Computed values

rev-vdW-DF2 predicts that AlCl3 adsorbed on bare Cu(111) (coverage 1.14 per nm², intact) (remark: the same calculation in r2SCAN+rVV10 missed its lab check) has an adsorption energy referenced to half a gas-phase Al2Cl6 molecule of -0.66 eV.
harmonic transition-state theory on optB88-vdW//rev-vdW-DF2 predicts that the reaction Ni(dmap)2* → Ni(dmap)* + dmap* on Ni(111) (dmap: 1-dimethylamino-2-propoxide) (remark: the same calculation in rev-vdW-DF2 missed its lab check on barriers; DFT didn't follow the whole path) has a decadic logarithm of the forward rate coefficient in s⁻¹ at 200 °C of 4.2, a decadic logarithm of the forward rate coefficient in s⁻¹ at 300 °C of 5.8, a decadic logarithm of the forward rate coefficient in s⁻¹ at 400 °C of 6.8, a log10 of the reverse rate constant in s⁻¹ at 300 °C, per site at unit coverages of 2.4 and a reactive sticking coefficient at 300 °C (log10) of 0.0.
scalar-relativistic PBE0 predicts that a pair of neutral Sr and Rh atoms in vacuum (lowest-energy state found, with respect to the isolated atoms) (remark: not checked against measurements) has an interaction potential at an internuclear distance of 1.3 Å of 42.11 eV, an interaction potential at an internuclear distance of 1.4 Å of 24.90 eV, an interaction potential at an internuclear distance of 1.5 Å of 14.04 eV, an interaction potential at an internuclear distance of 1.6 Å of 7.263 eV, an interaction potential at an internuclear distance of 1.8 Å of 0.706 eV and an interaction potential at an internuclear distance of 2 Å of -1.319 eV.
PBE0-D3(BJ)//ωB97X-D3(BJ) gives the gas-phase dissociative ionization e⁻ + Si(NEt2)(OMe)3 → Si(OMe)3 + NEt2⁺ (rearranged) + 2 e⁻ (remark: not checked against measurements) a thermochemical reaction threshold ΔE(0 K) of 9.29 eV.
RPBE//r2SCAN+rVV10 predicts that the etch step (*Ge)(*Si)SiF2 + HF(g) + H2O(g) → (*Si)SiF3 + *GeH + H2O(g) (HF breaking the Si-Ge back bond, with H2O as the proton's relay; once the site has reacted with 1 HF) on Si0.5Ge0.5(100)-(2×1), with one H on each dimer atom (at a site where one Si atom starts bonded to F at 1.60, F at 1.60, Si at 2.35, Ge at 2.38 Å, 1.22 nm² cell) (remark: not checked against measurements; one random arrangement of the alloy) has a total adsorption energy of both molecules before reaction, negative if bound of -0.22 eV, an energy change of reaction, separated reactants to products after desorption of -0.52 eV, a final-state energy before desorption, relative to the separated reactants of -0.21 eV and a desorption energy of the product molecule of -0.31 eV.
transition-state theory on r2SCAN+rVV10 gives one Kr atom in organosilicate glass (SiCOH) with 25% of its bridges as Si-CH2-Si (Si32C16O48H32 model) (one cell's bottleneck, ring composition 12 Si, 3 C, 9 O, center 1.58 Å from the nearest unperturbed host atom, shortest guest–host distance 2.45 Å (Kr–H)) (remark: not checked against measurements; the glass is a bond-switching model; may hold only below about 10^5 Pa; uncertain by an order of magnitude or more; a real film may be far more permeable) a log₁₀[P/(mol m⁻¹ s⁻¹ Pa⁻¹)] (that cell, dilute gas, 25 °C) of -22.6.
r2SCAN+rVV10 gives one NH3 molecule in non-crystalline silicon oxycarbide containing 9 atom % C but no H (simulation cell Si42C10O64) (most stable site in a single supercell, center 2.19 Å from the nearest unperturbed host atom, shortest guest–host distance d(N–Si) = 1.98 Å, static) (remark: the glass is a bond-switching model; for the intact gas, which may also react with the glass) a net AIM charge on the molecule of 0.06 e, a largest bond distance within the molecule of 1.023 Å, a max. atomic displ. (host atoms) of 0.28 Å and a strain energy of the glass network of 1.16 eV.
r2SCAN gives an O atom (bonded to 2 In, 1 Ga and 1 Zn; 2.27 Å from the defect) at an O vacancy (charge +2; the missing O was bonded to 2 In, 1 Ga and 1 Zn; nearest metals In at 2.0 Å, Zn at 2.1 Å, Ga at 2.3 Å, In at 2.8 Å and In at 2.8 Å) in melt-quenched amorphous InGaZnO4 (quench rate 3 K/ps) (remark: such values missed their lab check; a learned potential made the glass; includes a lasting rearrangement of the glass) a ¹⁷O QCC (C_Q) of -2.88 MHz and a quadrupole asymmetry parameter η of 0.44.
r2SCAN-D4//ωB97X-D3(BJ) gives the reaction of SiHCl3 with Si2H6 to form SiH3SiCl3 and SiH4 in the gas phase (remark: not checked against measurements) a reaction enthalpy ΔH_r (298 K) of -1.9 kJ mol⁻¹.
scalar-relativistic r2SCAN gives a pair of neutral Co and Te atoms in vacuum (lowest-energy state found, with respect to the isolated atoms) (remark: not checked against measurements; r2SCAN's free Co atom has a configuration that isn't the lowest in CCSD(T)) an interaction potential at an internuclear distance of 1.6 Å of 7.750 eV, an interaction potential at an internuclear distance of 1.8 Å of 0.628 eV, an interaction potential at an internuclear distance of 2 Å of -2.175 eV and an interaction potential at an internuclear distance of 2.2 Å of -3.003 eV.
a collision-limit estimate on ωB97M(2)//PBE0-D3(BJ) predicts that the gas-phase reaction [InPh3]2 → 2 InPh3 (remark: not checked against measurements) has a log10(k∞,max/s⁻¹) at 200 °C of 8.4, a log10(k∞,max/s⁻¹) at 300 °C of 10.4 and a log10(k∞,max/s⁻¹) at 400 °C of 11.8.
ωB97M-V//ωB97X-D3(BJ) predicts that the gas-phase electron-impact dissociative ionization e + BBrI → BBr⁺ + I + 2e (remark: not checked against measurements) has a thermochemical reaction threshold ΔE(0 K) of 11.49 eV.
r2SCAN+rVV10 gives the band of the umbrella of CH3 bonded to C (mixed with the wag of CH2 bonded to C and N; 3 modes per cell) at the reacting site after the step O-H* + Hf(NEtMe)4 → O-Hf(NEtMe)3* + HNEtMe on Ge(100)-(2×1) with 0.5 ML OH and 0.5 ML H (one of each on every dimer, OH all on one side of the row) (cell area 1.3 nm²) (remark: the product may have lower forms) a minimum harmonic wavenumber among the band's modes of 1377 cm^-1, a position of the band's highest-lying mode in the harmonic approximation of 1397 cm^-1, an ω_harm for an E-field along the surface normal of 1394 cm^-1 and an IR frequency in the harmonic approximation, with the E-field along the surface of 1385 cm^-1.
r2SCAN+rVV10 gives bare m-ZrO2(-111) with adsorbed HBr (coverage 0.75 per nm², reacted: split into Br (on Zr) and H (on O), 1 Br-H bond opened) (remark: not checked against measurements; other products may be lower) a ΔE_ads, reactive, from the gas phase (exothermic < 0) of -2.24 eV.
HSE06-D3(BJ)//r2SCAN+rVV10 with a ωB97M-V cluster correction gives the reaction Ga(CH3)3(g) + H* → Ga(CH3)2* + CH4(g) (exchange with a surface group; the two bonds swap partners) at a surface Si atom on H-covered Si(001)-2×1 (2.36 nm² cell) (remark: not checked against measurements) a barrier height ΔE‡ referenced to the adsorbed reactant state of 1.36 eV, a TS energy relative to isolated reactants of 0.87 eV, a backward activation energy from the adsorbed product complex of 1.97 eV and a maximum rise in energy from any state to a later one on the full reaction and desorption profile of 1.36 eV.
ωB97X-D3(BJ) predicts that the exchange reaction SiHCl3(g) + BCl3(g) → SiCl4(g) + BHCl2(g) has a d(Si-H) for the reacting bond of reactant 1 of 1.47 Å, a MBO of the reacting Si–H bond in reactant 1 of 0.94, a Hirshfeld atomic charge on silicon in reactant 1 of 0.35 e, a separation between the B and Cl atoms of the second reactant's reacting bond of 1.74 Å, a BO_Mayer(B–Cl) of the reacting bond in reactant 2 of 1.33 and a net atomic charge of B in the second reactant from Hirshfeld analysis of 0.16 e.
r2SCAN+rVV10 predicts that one H2 molecule in amorphous phase of MgSiO3 (most stable site in a single supercell, center 2.45 Å from the nearest unperturbed host atom, shortest guest–host distance d(H–Mg) = 2.43 Å, static) (remark: a learned potential made the glass) has a rigid-host harmonic ω_max of the guest of 4290 cm^-1, a harmonic wavenumber ν̃ of the 2nd highest guest mode in a rigid glass matrix of 590 cm^-1, a 3rd highest harmonic eigenfrequency of the guest with the glass immobilised of 440 cm^-1, an ω_harm of the guest (4th highest mode, fixed host) of 400 cm^-1, an ω_harm of the guest (5th highest mode, fixed host) of 280 cm^-1 and an ω_harm of the guest (6th highest mode, fixed host) of 250 cm^-1.
ωB97M-V without VV10//ωB97X-D3(BJ) predicts that gaseous Ga(O)H (name: hydridooxogallium) (remark: not checked against measurements) has an isotropic static electronic polarizability of 4.77 Å3.
PBEsol + non-self-consistent spin-orbit coupling on rescaled r2SCAN geometries predicts that an unsupported Ø 0.98 nm nanowire with [111] axial orientation, made of Ag [Fm-3m] (31 atoms per unit cell) has a Fermi-level DOS per atom of 0.425 states/(eV atom).
transition-state theory on r2SCAN+rVV10 predicts that the reaction Se-Se + HF → Se-F + H-Se of one molecule with one Se-Se bond in amorphous phase of GeSe2 (at one 2.41 Å bond picked for a low transition state and for a low product, with the attacked Se bonded to 1 Ge and 1 Se, and the leaving Se to 1 Ge and 1 Se at an angle of 86° to the bond) (remark: not checked against measurements; a learned potential made the glass; no tunnelling or back reaction) has a base-10 logarithm of the ZPE-inclusive rate prefactor in s⁻¹ at 900 °C of 11.4.
r2SCAN + spin-orbit coupling + Boltzmann transport with a constant relaxation time predicts that Pt5Ca [P6/mmm] (crystal structure from r2SCAN) (remark: the same calculation in r2SCAN missed its lab check on Hall coefficients for a constant mean free path; the mean Hall coefficient's sign depends on the scattering that is assumed) has a weak-field ordinary Hall coefficient at 295 K with the magnetic field along the a axis of 1.88 ×10⁻¹⁰ m³/C, a low-field ordinary R_H (295 K, H ∥ c) of 1.62 ×10⁻¹⁰ m³/C and a 295 K ordinary Hall coeff. (low field, avg. over directions, − for electrons, + for holes) of 1.79 ×10⁻¹⁰ m³/C.
rev-vdW-DF2//r2SCAN+rVV10 gives the reaction [C5H5N]* + Ru(tmm)(CO)3 → [C5H5N]Ru(tmm)(CO)2* + CO (Ru(tmm)(CO)3 = tricarbonyl(trimethylenemethane)ruthenium) at a full inhibitor layer of pyridine (bound by pyridine → pyridine*; 2.5 per nm²) on clean Ru(0001) (1.57 nm² supercell) (remark: not checked against measurements; an unconfirmed saddle) an E_TS relative to the separated reactants of 1.24 eV and a transition-state energy relative to the adsorbed state of 1.78 eV.
PBEsol ΔSCF on r2SCAN geometries gives a S-for-C substitution in 4H-SiC (4H polytype, charge 0, on the C site with 4 Si at 1.88 to 1.90 Å, atom: Si with 3 C at 1.85 Å, 1 S at 2.49 Å and 3 Si at 2.51 to 2.53 Å, 2.5 Å from the defect) (remark: such values missed their lab check; the frozen core may make Si's shifts 10 to 20% too large) a Si 2p core-level shift relative to the same site in the perfect crystal of -0.91 eV and a Si 2p core-level shift with respect to the site-averaged pristine bulk value of -0.93 eV.
HSE06 predicts that a Zn-for-Al substitution in alpha-Al2O3 [R-3c] (most favourable atomic arrangement for each defect charge) (remark: not checked against measurements) has a change in charged-state formation energy at E_F = VBM, q = -1, hydrostatic ΔV/V = -1.5% of 140 meV, a change in charged-state formation energy at E_F = VBM, q = -1, hydrostatic ΔV/V = +1.5% of -139 meV, a formation energy at -2% (001) biaxial strain relative to the unstrained crystal, charge state -1, Fermi level at the valence band maximum of 265 meV, a formation energy at +2% (001) biaxial strain relative to the unstrained crystal, charge state -1, Fermi level at the valence band maximum of -483 meV, a ΔE_form (-1% strain, uniaxial stress ∥ [100], q = -1, E_F at VBM, most stable orientation) of 44 meV and a ΔE_form (+1% strain, uniaxial stress ∥ [100], q = -1, E_F at VBM, most stable orientation) of -87 meV.
r2SCAN+rVV10 predicts that the etch step (*N)2SiF2 + HF(g) + H2O(g) → (*N)SiF3 + *NH + H2O(g) (HF breaking the Si-N back bond, with H2O as the proton's relay; once the site has reacted with 1 HF) on a-Si3N4 surface model with 4.3 NH2 sites and 4.3 NH sites per nm² (central Si with r(Si–F) = 1.59, 1.61 Å and r(Si–N) = 1.73, 1.75 Å before reaction, scissile bond 1.73 Å, A_cell = 1.16 nm²) (remark: its edge-sharing tetrahedra may be unusually reactive; one patch of a glass that a learned potential made; one site of one small amorphous model; the surface is metastable, as it has a lower form) has a highest occupied orbital energy ε_HOMO of the slab relative to E_vac (post-step, any volatile product removed) of -4.93 eV, a slab LUMO energy vs. vacuum after reaction, with any gas-phase product removed of -0.90 eV and a Δμ per cell along the outward normal (final minus initial surface, any gaseous product removed) of -0.01 e Å.
DD-PBE0 on r2SCAN geometries predicts that a single interstitial Sn atom in a-AlN (average of the lowest-energy sites of the cells) (remark: not checked against measurements; a learned potential made the glass; a charge between them is left out, as it didn't stay on the guest) has a transition level ε(+4/+2) measured from the VBM of 1.20 eV.
LAK + Landauer transport gives P at the Σ9 (221)[1-10] symmetric tilt boundary in face-centred cubic Rh (interstitial solute, 2.31×10¹⁴ atoms/cm²) (remark: the same calculation in r2SCAN missed its lab check on pure metals' clean boundaries; may not be converged) a change in specific resistance relative to the clean grain boundary of 0.079 fΩ m², a resistance-area product of 0.476 fΩ m², an electron reflection coefficient R (mean) of 52.0 % and a conductance per area from the Landauer formula of 1.092 ×10¹⁵ S/m².
rev-vdW-DF2 with HSE06 band edges predicts that interstitial H in γ-InSe [R3m] (with the pure elements as reservoirs) (remark: a lower state may be missing; not checked against measurements) has an energy of defect formation with the Fermi level at the gap centre of 1.04 eV and a preferred defect charge q with the electron chemical potential at mid-gap of 1 e.
r2SCAN+rVV10 predicts that OH/H2O-terminated GaN(0001) (3:1, one ligand on every top Ga) after HCl adsorption at 3.8 nm⁻² (1.05 nm² surface cell) (remark: a rebuilt layer, which a real surface needn't reach; the polar slab has an unscreened field; the starting surface has a lower form) has an average Bader charge on added H atoms coordinated to 1 N of 0.39 e and an average H–N distance for added H with 1 bonded N neighbours of 1.019 Å.
CCSD(T)//ωB97X-D3(BJ) predicts that the gas-phase dissociative electron attachment e⁻ + AsHMe2 → AsMe2⁻ + H (remark: not checked against measurements) has a thermochemical reaction threshold ΔE(0 K) of 2.36 eV.
r2SCAN predicts that monoclinic (P21/c) HfO2 with Gd on 12.5% and Ti on 6.25% of cation sites and compensating vacancies on 3.12% of O sites (no applied stress, one SQS realization with cell contents Hf26Gd4Ti2O62) has an average low-frequency dielectric constant at constant strain of 19.6, a smallest principal value of ε_r^S (static) of 15.4, a second-largest principal static permittivity at constant strain of 19.7 and a maximum principal static dielectric constant, strain-clamped of 23.9.
HSE06 ΔSCF on r2SCAN geometries predicts that a Ga atom (neighbours O at 1.84, 1.85, 1.88 and 1.90 Å; nearest metal Zn at 2.89 Å; 3.3 Å from the defect) at an O vacancy (charge +2; the missing O was bonded to 2 In, 1 Ga and 1 Zn; nearest metals Zn at 1.9 Å, Ga at 2.0 Å, In at 2.4 Å, In at 2.6 Å and Ga at 3.3 Å) in amorphous In-Ga-Zn-O (In:Ga:Zn = 2:1:2) (remark: not checked against measurements; a learned potential made the glass; without the cell's charged background, about 0.2 eV higher per unit of positive charge) has a ΔBE(Ga 2p) relative to the Ga mean in the defect-free film of 0.39 eV.